| Formula | Case | Method | Remark | Result |
|---|---|---|---|---|
| C-type Y2O3 | Sb atom occupying an Y lattice site (Sb_Y), charge +1, spin 1/2, on the Y site with 6 O at a mean 2.28 Å, about C3 symmetry, nucleus: Y with 6 O at 2.24 to 2.36 Å, 3.52 Å from the atom with the most spin, mean of 3 alike | hybrid DFT (HSE06) | this charge is never the stable one; the isotropic part lacks core polarization | isotropic HFCC of ⁸⁹Y -1.29 MHz; anisotropic ⁸⁹Y hyperfine parameter b (A∥ = a + 2b) 0.10 MHz |
| polar Pca2₁ Hf0.5Zr0.5O2 containing Er on 6.25% of cation sites together with compensating O-site vacancies on 1.56% of O sites | (001) layer under equibiaxial strain of 0%, one Hf15Zr15Er2O63 special quasi-random cell, domain-wall-free polarization reversal through the tetragonal phase | DFT (PBEsol) | the same calculation in r2SCAN+rVV10 missed its lab check; real films switch at far lower fields | forward intrinsic coercive field (maximum-slope estimate from the switching path) 10.9 MV/cm; intrinsic E_c from the steepest slope of the path (backward) 8.2 MV/cm |
| transition state of the gas-phase protolysis TaH3Cp2 + PH3 → TaH2(PH2)Cp2 + H2 | singlet pathway | ωB97X-D3(BJ) | - | interatomic distance R(Ta-H) of the cleaving bond 1.87 Å; Ta-H Mayer bond order (breaking bond) 0.48; interatomic distance R(H-P) of the cleaving bond 1.80 Å; H-P Mayer bond order (breaking bond) 0.30; length of the developing tantalum–phosphorus bond 2.87 Å; Mayer's bond order for the nascent tantalum-phosphorus bond 0.64 |
| alpha-quartz GeO2 | Gd on Ge's site | DD-RSH-CAM | a further charge may be stable; this method missed its lab check | minimum stable charge state -1 e |